Simulation summary

compound, space group, system, theory, result
RhSi, Pnma, Al on Si's site, DFT-r2SCAN, Bader charge on Al 2.06 e; μ(Al) 0 μ_B; relaxation volume 1.7 Å3; closest Al-Rh contact 2.46 Å; closest Al-Si contact 2.67 Å
NiSi2, Fm-3m, Al on Si's site, DFT-r2SCAN, Bader charge on Al 2.20 e; μ(Al) 0 μ_B; relaxation volume 0.2 Å3; closest Al-Ni contact 2.39 Å; closest Al-Si contact 2.68 Å